We ran RPBE on r2SCAN geometries on Co on W's site at the coherent twin boundary on (112) in W (Im-3m) (remark: not checked against measurements) and found that its E_seg at the site nearest the fault plane, negative for binding is -0.006 eV and its segregation energy at the lowest-energy site near the fault (negative = bound) is -0.458 eV.